DFT results

formula & symmetry & system & method & remark & result \\
\hline
diamond cubic Si & Fd-3m & B on Si's site next to Pt on Si's site, charge 0, spin 1/2, about C3v symmetry & r2SCAN on HSE06 geometries & - & total boron spin population 0.25 electrons; total platinum spin population 0.13 electrons; total silicon spin population 0.62 electrons \\
h-BN & P63/mmc & vacancy of B, at the measured lattice, charge -2, spin 1/2, about Cs symmetry & PBEsol on HSE06 geometries & - & total boron spin population 0.04 electrons; total nitrogen spin population 0.96 electrons \\
4H-SiC & P63mc & B on C's site next to B on Si's site, 4H polytype, charge -1, spin 1/2, on the hexagonal site of Si and the quasi-cubic site of C, about Cs symmetry & HSE06 & - & total boron spin population 0.59 electrons; total carbon spin population 0.30 electrons; total silicon spin population 0.12 electrons \\
alpha-quartz silicon(IV) oxide & - & boron–phosphorus defect pair (B$_{Si}$–P$_{Si}$), spin-1/2 center with charge -1 and roughly C1 symmetry & DD-PBE0 on HSE06 geometries & this charge is never the stable one & total boron spin population 0.00 electrons; total oxygen spin population 0.47 electrons; total phosphorus spin population 0.52 electrons; total silicon spin population 0.01 electrons \\